First-principles data

rev-vdW-DF2 run on Al(N(CH₃)₂)2(EtCp)(a) → Al(N(CH₃)₂)(EtCp)(a) + N(CH₃)₂(a) on aluminum/Ru-terminated RuAl(110) (remark: this method missed its lab check) finished: transition-state energy referenced to the vapour-phase reactant = -2.95 eV
optB88-vdW//rev-vdW-DF2 run on the reaction HCOOH* → HCO* + OH* on Ir(211) precovered with 1.6 hfac per nm², 1.82 nm² cell, hfac: hexafluoroacetylacetonate (remark: the same calculation in rev-vdW-DF2 missed its lab check on clean surfaces' barriers; the barrier may be too high, as the path starts above the reactants' lowest state; any barrier to entering the layer is left out) finished: transition-state energy referenced to the vapour-phase reactant = -0.48 eV
RPBE//rev-vdW-DF2 run on BH₃* → BH₂* + H* on Ru(0001) precovered with 6.9 Cl/nm², A = 1.02 nm² (remark: the saddle has no imaginary mode on a rigid slab; any barrier to entering the layer is left out; the saddle is mainly another motion than the bond's breaking) finished: transition-state energy referenced to the vapour-phase reactant = -0.66 eV
rev-vdW-DF2 run on reaction Ti(CH₃)Cl₃* → Ti(CH₂)Cl₃* + H* on Al-terminated Al₃Ti(110) precovered with 5.7 C₂H₅ per nm², A = 1.4 nm² (remark: this method missed its lab check on clean surfaces' barriers; the layer rearranges into a higher form than its reference, and a lower one may exist; a lower path may have been missed) finished: transition-state energy referenced to the vapour-phase reactant = 1.69 eV
optB88-vdW//rev-vdW-DF2 run on elementary step HCOOH* → HCOO* + H* on C₆H₆-covered Mo(321) with 1.2 preadsorbed C₆H₆ per nm², A = 1.67 nm² (remark: the same calculation in rev-vdW-DF2 missed its lab check on clean surfaces' barriers; any barrier to entering the layer is left out) finished: transition-state energy referenced to the vapour-phase reactant = -1.31 eV
rev-vdW-DF2 run on reaction Rh(MeCp)(chd)* → Rh(cyclo[C(CH2)CHCHCHCH])(chd)* + H* on Rh(111) precovered with 5.7 NH per nm², 1.57 nm² cell, chd: 1,3-cyclohexadiene (remark: this method missed its lab check on clean surfaces' barriers; the barrier may be far too high, as the path may not begin at the reactant's lowest pose; any barrier to entering the layer is left out) finished: transition-state energy referenced to the vapour-phase reactant = 0.26 eV
rev-vdW-DF2 run on dissociation of adsorbed SiH₃N(CH₃)₂ into adsorbed SiH₂N(CH₃)₂ and H on Br-covered, Si-terminated tetragonal WSi₂(112) (6.4 Br nm⁻²), A = 1.24 nm² (remark: this method missed its lab check on clean surfaces' barriers; the layer has a lower arrangement that the search missed; the surface itself rearranges; the layer rearranges into a higher form than its reference, and a lower one may exist; DFT didn't follow the whole path) finished: transition-state energy referenced to the vapour-phase reactant = 0.58 eV
rev-vdW-DF2 run on the reaction Cu(P(CH3)3)(acac)* → Cu(P(CH3)3)* + acac* on Al-terminated θ-CuAl2(001) precovered with 21.9 Cu per nm², 1.83 nm² cell, acac: acetylacetonate (remark: this method missed its lab check on clean surfaces' barriers; the saddle has no imaginary mode on a rigid slab; the surface itself rearranges; counts from the reactant's rearranged layer; the layer is metastable) finished: transition-state energy referenced to the vapour-phase reactant = -2.44 eV
r2SCAN+rVV10//rev-vdW-DF2 run on the reaction Si3H8* → SiH3SiHSiH3* + H* on Si-terminated C54-TiSi2(111) precovered with 8.8 Br per nm², 1.36 nm² cell (remark: the same calculation in rev-vdW-DF2 missed its lab check on clean surfaces' barriers; the layer has a lower arrangement that the search missed; the surface itself rearranges; counts from the reactant's rearranged layer; the top may be too high, as its layer is in a higher form than the reactant's; the search may have missed a lower arrangement of the layer; may include a further rebuilding of the surface; the layer is metastable) finished: transition-state energy referenced to the vapour-phase reactant = 1.87 eV
rev-vdW-DF2 run on reaction Al(CH3)2(Cp)* → Al(CH3)(Cp)* + CH3* on Al-terminated NiAl(100) (remark: this method missed its lab check) finished: transition-state energy referenced to the vapour-phase reactant = -2.21 eV
RPBE//rev-vdW-DF2 run on reaction Ni(iPr-amd)2* → Ni(iPr-amd)* + iPr-amd* on Ni/Si-terminated NiSi(111) precovered with 3.9 I per nm², 1.54 nm² cell, iPr-amd: N,N'-diisopropylacetamidinate (remark: the surface itself rearranges; the layer rearranges into a higher form than its reference, and a lower one may exist; close to its periodic image, so may depend on the cell's size; the path may rise further; a lower path may have been missed; getting through the layer probably has a higher barrier; only an estimate, as no saddle converged) finished: transition-state energy referenced to the vapour-phase reactant = 3.90 eV
RPBE//rev-vdW-DF2 run on the reaction SiH4* → SiH3* + H* on Si-terminated tetragonal MoSi2(112) precovered with 4.0 PF3 per nm², 1.24 nm² cell (remark: the layer has a lower arrangement that the search missed; the surface itself rearranges; counts from the reactant's rearranged layer; the top may be too high, as its layer is in a higher form than the reactant's; the search may have missed a lower arrangement of the layer) finished: transition-state energy referenced to the vapour-phase reactant = 1.14 eV, coverage-induced shift of the transition-state energy from its clean-surface value, both relative to the gas phase = 0.44 eV
r2SCAN+rVV10//rev-vdW-DF2 run on dissociation of Si₃H₈* into SiH₃SiH₂* and SiH₃* on the Si-terminated NbSi₂(101̄2) slab precovered by CH₃O at 7.8 per nm², A = 1.53 nm² (remark: the same calculation in rev-vdW-DF2 missed its lab check on clean surfaces' barriers; the surface itself rearranges; only an estimate, as no saddle converged) finished: transition-state energy referenced to the vapour-phase reactant = 2.45 eV
optB88-vdW//rev-vdW-DF2 run on the reaction Co(iPr-amd)2* → Co(iPr-amd)* + iPr-amd* on Si-terminated CoSi2(111) precovered with 6.1 Co per nm², 1.49 nm² cell, iPr-amd: N,N'-diisopropylacetamidinate (remark: the same calculation in rev-vdW-DF2 missed its lab check on clean surfaces' barriers; DFT didn't follow the whole path) finished: transition-state energy referenced to the vapour-phase reactant = -3.56 eV
r2SCAN+rVV10//rev-vdW-DF2 run on the reaction H2* → 2 H* on Al-terminated γ-TiAl(110) precovered with 13.9 N per nm², 1.37 nm² cell (remark: the same calculation in rev-vdW-DF2 missed its lab check on clean surfaces' barriers; the layer has a lower arrangement that the search missed; the surface itself rearranges; counts from the reactant's rearranged layer; the top may be too high, as its layer is in a higher form than the reactant's; may include a further rebuilding of the surface; a lower path may have been missed; the slab's lower magnetic state isn't used) finished: transition-state energy referenced to the vapour-phase reactant = 0.30 eV
optB88-vdW//rev-vdW-DF2 run on reaction RuCl2(CO)3* → RuCl2(CO)2* + CO* on Ru/Si-terminated CsCl-type RuSi(110) precovered with 6.2 CH3 per nm², A = 0.97 nm² (remark: the same calculation in rev-vdW-DF2 missed its lab check on clean surfaces' barriers; the surface itself rearranges; the layer rearranges into a higher form than its reference, and a lower one may exist) finished: transition-state energy referenced to the vapour-phase reactant = -1.10 eV, coverage-induced shift of the transition-state energy from its clean-surface value, both relative to the gas phase = 1.55 eV